Within HISS, W8Hg (I4/mmm) (+3.6% uniaxial strain along [001]) is found to have a calculated band gap E_g of 0.00 eV.
trigonal Ba2 Br1 H3 (P-3m1, No. 164) was studied in GW (G0W0@r2SCAN), where its calculated band gap E_g equals 3.99 eV.